According to MACE-MPA-0 (machine-learned potential), AlRu3Ta2 (space group P4/mmm) has a formation energy per atom of -0.6 eV atom⁻¹.
At the DFT-r2SCAN level, In5Ni2Zr (space group I4/mmm) shows a volume of 19 Å^3/atom.
At the r2SCAN+D3(BJ)-ATM level, TaTi8 (space group I4/mmm) shows a formation energy per atom of 0.1 eV atom⁻¹.
At the DFT-r2SCAN level, the (101) face of Sn2CuLi2 (space group I41/amd) (8.6-Å-thick slab) shows an average DOS within approximately ±0.2 eV of the Fermi level of 0.314 states/eV per atom.
At the PBEsol+D3(BJ) level, a neutral missing Te atom (v_Te) (site 5 of 5) in Hg5CdSeTe5 (space group P1) (24 atoms per supercell, pure elements as reference) (remark: doubtful: it includes the strain energy of another functional's geometry) shows an E_f of 1.7 eV.
At the DFT-r2SCAN level, In on the Al site (In_Al) (site 3 of 3) in Al3GaSc2N6 (space group P4mm) (1/12 substitution) shows a theoretical maximum gap around the Fermi energy of 1.200 eV and a theoretical energy separation between the highest filled and lowest empty states of 1.200 eV.
According to DFT-PBEsol, AgSc5SeS7 (space group R3m) has a volume of 22 Å^3/atom.
According to PBEsol+DMFT, Cu3Au-type Ir3Nb has a long-time d-shell moment in the paramagnet (maximum over sites) of 0.000 μ_B and a largest instantaneous d-shell magnetic moment of 1.691 μ_B.
At the DFT-r2SCAN level, B on the P site (B_P) (next to 2 Sc and 4 Zr) in ZrScP2 (space group P4/mmm) (1/16 substitution) shows a ΔE_sub of 2.0 eV.
According to PET-OMAD-S (machine-learned potential), AgCu3Ge2S6 (space group P1) has a Hill-averaged shear modulus G_H of 26.05 GPa, a polycrystalline Young's modulus (Hill) of 70.14 GPa, a maximum zone-centre vibrational frequency of the computational cell of 394.5 1/cm, an enthalpy of mixing ΔH_mix from the Cc end members Cu2GeS3 and Ag2GeS3 of 7.795 meV/atom, a Poisson's ratio from the Hill-averaged bulk and shear moduli of 0.346 and a longitudinal wave velocity of the polycrystalline aggregate of 4.854 km s⁻¹.
According to rVV10, a neutral Ta-on-W antisite (Ta_W) (site 2 of 2) in W3TaSe8 (space group Imm2) (24 atoms per supercell, pure elements as reference) has an E_f of -0.7 eV.
According to DFT-r2SCAN, Ag on the Ru site (Ag_Ru) in CsCl-type ruthenium monosilicide (space group Pm-3m) (1/16 substitution) has a lattice parameter along the a axis of 2.930 Å, an average distance from the dopant site to its 8 nearest neighbors of 2.601 Å and a volume change per atom of 1.662 %.
At the DFT-PBEsol level, the (10-10) face of Co5Ir (space group P-62m) (3.8-Å-thick slab) shows an average DOS within approximately ±0.2 eV of the Fermi level of 1.320 states/eV per atom, a spin polarization near E_F of -47.82 % and a maximum local spin moment of 1.947 μ_B.
At the DFT (LDA) level, Sc on the Sn site (Sc_Sn) in ilmenite-type calcium stannate (Sc doping level: 12.5%) shows a total spin moment per cell of 1 μ_B and a maximum local spin moment of 0.167 μ_B.
According to DFT-PBEsol, a film with its surfaces parallel to the (001) planes of ScGe (scandium monogermanide) (approx. thickness 10 Å, Y instead of the outermost Sc) has an average DOS within approximately ±0.2 eV of the Fermi level of 0.707 states/eV per atom.
According to r2SCAN-L, Pb3S2Te (space group C2/c) (remark: doubtful) has an electron effective mass m* of 0.17 m_e.
At the DFT-r2SCAN level, a neutral missing Ir atom (v_Ir) in AlIrRuMo5 (space group Pmm2) (32-atom supercell) shows a mean outward displacement of first-shell atoms from the defect site of -0.046 Å and a maximum displacement of a host atom from its unrelaxed position of 0.056 Å.
At the DFT-r2SCAN level, NiAuSn4 (space group P4/mmm) shows a theoretical band gap of 0.0 eV.
According to DFT-HSE06, the (11-20) face of ordered Hf0.5Ti1.5CAs (space group P3m1) (8.0-Å-thick slab) has a workfunction of 4.2 eV.
At the PET-OMat-S+D3(BJ) (machine-learned potential) level, Te on the Se site (Te_Se) (site 3 of 7) in Zn2Cd5Se7 (space group R3m) (1/21 substitution) shows a ΔE_sub of 0.3 eV.
At the r2SCAN-L level, a neutral missing Pd atom (v_Pd) in Zn7Pd2Zr3 (space group C2/m) (36-atom supercell) shows an average DOS within approximately ±0.4 eV of the Fermi level of 0.801 states/eV per atom.
At the DFT-r2SCAN level, IrCs2Cl4Br2 (space group I4/mmm) shows a lattice parameter along the a axis of 7.570 Å, a length of lattice vector c of 9.906 Å, a mass density of 4.445 g/cm3, a mean nearest-neighbour (NN) spacing of 2.666 Å and a minimum atomic pair distance r_min of 2.347 Å.
At the PET-MAD-S 1.6 (machine-learned potential) level, Si substituting for Ga in MgIr4Zn2Ga (space group P4/mmm) (1 in 4) shows a ΔE_sub of -1.1 eV.
According to r2SCAN+D3(BJ), Zn11Ca (space group I41/amd) (remark: doubtful: it includes the strain energy of another functional's geometry) has a formation energy per atom of -0.2 eV atom⁻¹.